DFT results

The reaction O-AlEt2* + O3 → O-AlEt(CH2CH2-OOOH)* (oxidant's insertion; following O-H* + AlEt3 → O-AlEt2* + C2H6; the grafted Al is bonded to one O and one OH of the surface) on α-cristobalite SiO2(101) with 4.9 single silanols per nm² (1.63 nm² cell) was studied in rev-vdW-DF2//r²SCAN+rVV10 (remark: not checked against measurements; a higher saddle may lie on the way; a lower path may exist; a spin crossing wasn't calculated; a structure isn't fully relaxed; an electron probably moves on adsorption; its electronic state is in doubt; one determinant describes ozone poorly; the surface has already gained unpaired spins), where its barrier height referenced to the adsorbed state equals 0.68 eV.
The reaction B(C2H5)2* → BH(C2H5)* + C2H4(g) (β-hydride elimination; the group's β H atom goes to the B atom that bore the alkyl) at the two atoms of one dimer (Ge-B(C2H5)2 and Ge-H) on otherwise H-covered Ge(001)-2×1 (2.56 nm² cell) was studied in ωB97M-V//r²SCAN+rVV10 (remark: not checked against measurements; a lower path may exist; no saddle was found), where its ΔE‡ equals 1.66 eV.